Calculated properties

| compound | space group | case | functional | result |
|---|---|---|---|---|
| alpha-MgH2 | #136 | - | GW (G₀W₀@PBE) | computed direct gap E_g,dir 6.650 eV |
| tetragonal MgZnTe2 | #115 | -4.5% biaxial strain in the (001) plane, other dimensions held | LAK | strain energy per atom 42.98 meV/atom; ⟨σ_∥⟩ (tension positive) -5.108 GPa |